DFT (r2SCAN) predicts that C_i at the 90° C-core Shockley partial in the basal plane of SiC (silicon carbide) [P63mc] (4H polytype, Burgers vector 1/3⟨1-100⟩, line along ⟨11-20⟩, glide plane (0001), core structure: glide set, with the single-period reconstruction, one defect per 12.3 Å of line) (remark: not checked against measurements) has a charge transition level ε(0/-1) at the dislocation core, relative to the bulk VBM of 1.81 eV, a charge transition level ε(+2/+1) in the bulk, relative to the VBM of 0.63 eV, a charge transition level ε(+1/0) in the bulk, relative to the VBM of 1.13 eV, a charge transition level ε(0/-1) in the bulk, relative to the VBM of 2.22 eV and a charge transition level ε(-1/-2) in the bulk, relative to the VBM of 2.32 eV.
HSE06 on r²SCAN geometries gives Si on P's site at the In core of the 90° Shockley partial in InP [F-43m] (Burgers vector 1/6⟨112⟩, line along ⟨110⟩, glide plane (111), core structure: glide set, with the double-period reconstruction, one defect per 16.7 Å of line) (remark: not checked against measurements; includes the potential of a charged line, which depends on the cell) a charge transition level ε(+1/-1) at the dislocation core, relative to the bulk VBM of 1.09 eV.
DFT (r2SCAN) gives C on N's site at the threading screw (c-type) dislocation in AlN [P63mc] (Burgers vector [0001], line along [0001], lowest core structure found, one defect per 10.0 Å of line) (remark: not checked against measurements) a charge transition level ε(+2/+1) at the dislocation core, relative to the bulk VBM of 1.58 eV, a charge transition level ε(+1/-1) at the dislocation core, relative to the bulk VBM of 2.16 eV, a charge transition level ε(+1/0) in the bulk, relative to the VBM of 0.23 eV and a charge transition level ε(0/-1) in the bulk, relative to the VBM of 1.21 eV.
HSE06 on r²SCAN geometries predicts that Zr on an interstitial site at the 90° Lomer dislocation in Si (silicon) [Fd-3m] (Burgers vector 1/2⟨110⟩, line along ⟨110⟩, glide plane (001), core structure: 5/7 ring, one defect per 15.4 Å of line) (remark: not checked against measurements; the crystal between the cell's cores is strongly sheared) has a charge transition level ε(0/-1) in the bulk, relative to the VBM of 1.07 eV.
HSE06 on r²SCAN geometries predicts that lithium interstitial at the As-core 90-degree Shockley partial in BAs (boron arsenide) [F-43m] (Burgers vector 1/6⟨112⟩, line along ⟨110⟩, glide plane (111), core structure: glide set, with the double-period reconstruction, one defect per 13.5 Å of line) (remark: not checked against measurements; includes the potential of a charged line, which depends on the cell; an electronic state is unsure) has a charge transition level ε(+1/-2) at the dislocation core, relative to the bulk VBM of 0.48 eV.
DFT (r2SCAN) predicts that Ca_Ga at an a-type edge threading dislocation in GaN (gallium(III) nitride) [P63mc] (Burgers vector 1/3⟨11-20⟩, line along [0001], glide plane (1-100), core structure: 5/7 ring, one defect per 10.4 Å of line) (remark: not checked against measurements) has a charge transition level ε(0/-1) at the dislocation core, relative to the bulk VBM of 1.26 eV and a charge transition level ε(0/-1) in the bulk, relative to the VBM of 0.14 eV.
HSE06 on r²SCAN geometries gives sodium interstitial at the 90° Shockley partial in C (carbon) [Fd-3m] (Burgers vector 1/6⟨112⟩, line along ⟨110⟩, glide plane (111), core structure: glide set, with the double-period reconstruction, one defect per 10.1 Å of line) (remark: not checked against measurements) a charge transition level ε(0/-1) in the bulk, relative to the VBM of 4.44 eV.
DFT (r2SCAN) gives B_Al at the Al core of the 90° Shockley partial dislocation in AlAs (aluminum arsenide) [F-43m] (Burgers vector 1/6⟨112⟩, line along ⟨110⟩, glide plane (111), core structure: glide set, with the double-period reconstruction, one defect per 16.1 Å of line) (remark: not checked against measurements) a charge transition level ε(+1/0) at the dislocation core, relative to the bulk VBM of 0.83 eV.
DFT (r2SCAN) predicts that Ga_P at the P core of the 30° Shockley partial dislocation in BP (boron phosphide) [F-43m] (Burgers vector 1/6⟨112⟩, line along ⟨110⟩, glide plane (111), core structure: glide set, with its core atoms paired along the line, one defect per 12.8 Å of line) (remark: not checked against measurements) has a charge transition level ε(+1/0) in the bulk, relative to the VBM of 0.01 eV, a charge transition level ε(0/-1) in the bulk, relative to the VBM of 0.40 eV and a charge transition level ε(-1/-2) in the bulk, relative to the VBM of 1.00 eV.
HSE06 on r²SCAN geometries predicts that Au substituting for Ga at the As core of the full 60° dislocation in GaAs (gallium(III) arsenide) [F-43m] (Burgers vector 1/2⟨110⟩, line along ⟨110⟩, glide plane (111), core structure: glide set, with a 5/7 ring and a single period, one defect per 16.0 Å of line) (remark: not checked against measurements) has a charge transition level ε(-1/-2) in the bulk, relative to the VBM of 0.70 eV.
DFT (r2SCAN) predicts that V_Sb at the Sb core of the 30° Shockley partial dislocation in AlSb (aluminum antimonide) [F-43m] (Burgers vector 1/6⟨112⟩, line along ⟨110⟩, glide plane (111), core structure: glide set, with its core atoms paired along the line, one defect per 17.5 Å of line) (remark: not checked against measurements; includes the potential of a charged line, which depends on the cell) has a charge transition level ε(+1/-1) at the dislocation core, relative to the bulk VBM of 0.18 eV.